cubic diamond (C), Ar interstitial (Ar_{i}), charge-neutral by hybrid DFT (HSE06) (remark: from a small supercell, whose images affect the defect strongly) => smallest eigenvalue of the on-site force-constant matrix of Ar 20.5 eV/Å², intermediate principal value of the onsite force-constant tensor Φii of the argon atom 61.5 eV/Å², on-site force constant of Ar along the stiffest direction 86.4 eV/Å²
reaction Rh(acac)(cod)* + O* → Rh(cod)* + CH3C(O)2CHC(CH3)O* on Rh(100), acac: acetylacetonate, cod: 1,5-cyclooctadiene by harmonic transition-state theory on rev-vdW-DF2 (remark: this method missed its lab check on barriers; only an estimate, as no saddle converged) => 200 °C forward rate constant per site at unit coverages, log10(k/s⁻¹) 3.6, 300 °C forward rate constant per site at unit coverages, log10(k/s⁻¹) 5.2, 400 °C forward rate constant per site at unit coverages, log10(k/s⁻¹) 6.2, log10 of the backward rate constant in site⁻¹ s⁻¹ at 300 °C and unit coverages 8.3
silicon dangling bond with two O back-bonds and one Si back-bond near the SiO2/Si(111) interface, 1.4 Å into the amorphous SiO2 from interface 1, total charge 0, reaction: Si• + HF → Si-F + H by LC-ωPBE (remark: one path at one site in one model; the released atom ends up bonded, not free; not checked against measurements) => Ea (forward) 0.34 eV
3-atom Nb cluster on hydroxylated α-Al2O3(0001), with 15.3 bridging OH per nm², before reaction with the surface by rev-vdW-DF2 (remark: the same calculation in r2SCAN+rVV10 missed its lab check; may include a change of the surface itself; rests on an intact structure that is metastable against reacting with the surface) => energy of the heaped or upright form relative to the flat-lying form -0.19 eV